At the optB88-vdW//r2SCAN+rVV10 level, MoF6 adsorbed on chlorinated monoclinic HfO2(-111) slab with a terminal Cl density of 2.3 nm⁻² and a bridging Cl density of 6.9 nm⁻² (1.31 nm² cell) (remark: not checked against measurements; includes the strain of a crowded layer) shows a molecular adsorption energy (negative if bound) of -0.37 eV.
At the optB88-vdW//r2SCAN+rVV10 level, (1,3-cyclohexadiene)(methylcyclopentadienyl)iridium adsorbed on Ru(0001) (clean surface) (1.01 nm² cell) (remark: not checked against measurements; crowded by its periodic images; the adsorbed molecule has a nearly broken bond) shows a molecular adsorption energy (negative if bound) of -2.99 eV.
According to rev-vdW-DF2//r2SCAN+rVV10, Mo(CO)6 adsorbed on a full inhibitor layer of hexanethiol (bound by HexSH → C6H13S* + ½ H2; 5.6 per nm²) on clean (100)-oriented TiN surface (1.78 nm² cell) (remark: not checked against measurements; its electronic state is in doubt) has a molecular adsorption energy (negative if bound) of -0.25 eV.
At the optB88-vdW//r2SCAN+rVV10 level, HfCl4 adsorbed on a full inhibitor layer of (dimethylamino)trimethylsilane (bound by SiMe3(NMe2) + H* → SiC3H9* + C2H7N; 2.5 per nm²) on hydroxylated α-cristobalite SiO2(101) (4.9 single silanols/nm²) (1.63 nm² cell) (remark: not checked against measurements) shows a molecular adsorption energy (negative if bound) of -0.51 eV.